First-principles data

Compound & Symmetry & Theory & Incompressibility [GPa] \\
\hline
NiWHf$_2$ & P4/mmm & HSE06 & 162 \\
Cd$_2$Ir & Fm$\bar{3}$m & PBEsol & 108 \\
VWTa$_2$C$_4$ & Amm2 & PBEsol & 318 \\
Li$_{12}$Sb$_3$As & Pm$\bar{3}$m & PBEsol & 36 \\
WNb$_3$Ta$_2$ & R$\bar{3}$m & PET-OMat-S (machine-learned potential) & 200 \\
AlAg$_2$BTe$_3$Se & P1 & PBEsol & 58 \\
HfAg5 & P4/mmm & PBEsol & 118 \\
Ga$_3$Ir$_4$Ge & P4/mmm & PET-OMat-S (machine-learned potential) & 206 \\
TaCsO$_3$ & Cmmm & PBEsol & 143 \\
SnCd$_2$S$_4$ & I$\bar{4}$2m & PBEsol & 27 \\
AlGa$_3$P$_3$Sb & Amm2 & PBEsol & 75 \\
Al$_2$RuY & Cmcm & PET-OMat-S (machine-learned potential) & 88 \\